Simulation summary

| crystal | space group | system | method | remark | isotropic ¹⁴N hyperfine coupling a [MHz] | axial ¹⁴N hyperfine coupling b (A∥ = a + 2b) [MHz] |
|---|---|---|---|---|---|---|
| β-Si3N4 | P63/m | C on Si's site next to a vacancy of N, charge -2, spin 1/2, on the N site with 3 Si at a mean 1.74 Å, about C1 symmetry, nucleus: N with 2 Si at 1.62 Å, 2.71 Å from the atom with the most spin | r2SCAN on HSE06 geometries | in a test radical the isotropic part was over 25% off the all-electron value | 9.86 | 1.02 |